Simulation summary

Task: estimate the LDA result for trigonal HfTaCN in P3m1.
Answer: average DOS within approximately ±0.2 eV of the Fermi level 0.201 states/eV per atom and mean Fermi velocity ⟨v_F⟩ 4.887 10⁵ m/s

Task: estimate the LDA result for orthorhombic CoCuSi2 in Pmc2_1.
Answer: average DOS within approximately ±0.2 eV of the Fermi level 0.303 states/eV per atom

Task: estimate the LDA result for rhombohedral ZrSSe in R3m (remark: doubtful).
Answer: average DOS within approximately ±0.2 eV of the Fermi level 0.218 states/eV per atom

Task: estimate the PBEsol result for TiS2 in P42/nmc.
Answer: average DOS within approximately ±0.2 eV of the Fermi level 0.089 states/eV per atom

Task: estimate the optB88-vdW result for Si2GeSn in P-6m2 (+2.4% biaxial strain in the (0001) plane, other dimensions held).
Answer: average DOS within approximately ±0.2 eV of the Fermi level 0.112 states/eV per atom

Task: estimate the PBEsol+SOC result for rhombohedral TaSiGe2 in R3m.
Answer: average DOS within approximately ±0.2 eV of the Fermi level 0.655 states/eV per atom and mean Fermi velocity ⟨v_F⟩ 2.784 10⁵ m/s

Task: estimate the WC result for monoclinic AgInSn in Cm (constrained to the CuInSn lattice).
Answer: average DOS within approximately ±0.2 eV of the Fermi level 0.328 states/eV per atom and mean Fermi velocity ⟨v_F⟩ 11.33 10⁵ m/s

Q: What does LDA give for rhombohedral Zr4TiN5 in R-3m?
A: The average DOS within approximately ±0.2 eV of the Fermi level is 0.357 states/eV per atom.

Q: What does LDA give for LaAgAu in P-6m2?
A: The average DOS within approximately ±0.2 eV of the Fermi level is 0.802 states/eV per atom and the mean Fermi velocity ⟨v_F⟩ is 4.472 10⁵ m/s.

Q: What does PBEsol give for Nb6CoCu in Pm-3 (+0.8% uniaxial strain along [001])?
A: The average DOS within approximately ±0.2 eV of the Fermi level is 0.955 states/eV per atom, the E_strain is 0.973 meV per atom and the uniaxial stress σ (positive in tension) is 2.614 GPa.

Q: What does PBE give for orthorhombic BaZn2 in Imma (-3% biaxial strain parallel to (001))?
A: The average DOS within approximately ±0.2 eV of the Fermi level is 0.642 states/eV per atom.

Q: What does PBEsol give for monoclinic SnSi3CGe3 in Cm ((010) plane strained biaxially by +1.5%, remaining dimensions unchanged)?
A: The average DOS within approximately ±0.2 eV of the Fermi level is 0.187 states/eV per atom, the E_strain is 5.106 meV per atom and the half-trace of the in-plane stress tensor (compression negative) is 2.810 GPa.